Crystal  Symmetry  Case  Method  Calculated band-gap energy [eV]  experiment
Ta3C2  P-3m1  -  DFT-r2SCAN  0.00  -
OsSbP  P21/c  -  DFT-HSE06  0.94  -
TcPt4  R-3m  NSP calculation  DFT-r2SCAN  0.00  -
Li2TlCa4InO8  I4mm  -  evGW0  1.26  -
Ca4TiSn3O12  P-1  -  DFT-HSE06  4.93  -
RbAl7O2N6  Cmc21  -  DFT-HSE06  4.82  -
RuOsSi3  Pbcn  -  DFT-HSE06  1.33  -
Ca16HfSi7O32  Pm  -  PBE0  6.48  -
Li5Ba6Cu5MgGe4Si2S24  P1  -  DFT-HSE06  2.92  -
LaCu3As2  P-3m1  -  DFT-HSE06  0.00  -
shcherbinaite (V2O5)  -  -  GW (G0W0@r2SCAN)  3.55  band gap = 2.35 eV
Ca3N2  C2/m  -  DFT-HSE06  1.22  Ca3N2 (α, anti-bixbyite, Ia-3): band gap = 1.55 eV